DFT results

* reaction Ir(MeCp)* + O* → Ir* + cyclo[C(CH3)(O)CHCHCHCH]* on Ir(211): rev-vdW-DF2 (remark: the saddle is only one stage's, and another may be higher; the barrier may be too low, as DFT didn't follow the whole path; DFT didn't follow the whole path) length of the breaking Ir-C bond in the transition state 2.77 Å, carbon-oxygen distance in the activated complex (bond being formed) 1.43 Å, ν_imag of the transition state (magnitude, slab frozen) 54 1/cm, total net Bader charge of the adsorbed species in the TS geometry -0.48 e, ΔZPE‡ (forward) -0.03 eV
* Ir(CH2CHCH2)(CO)* fragmentation step giving Ir(CO)* + CH2CHCH2* on an IrAl(110) slab with an Al/Ir mixed termination: rev-vdW-DF2 length of the breaking Ir-C bond in the transition state 3.19 Å, ν_imag of the transition state (magnitude, slab frozen) 72 1/cm, total net Bader charge of the adsorbed species in the TS geometry -1.17 e, ΔZPE‡ (forward) -0.04 eV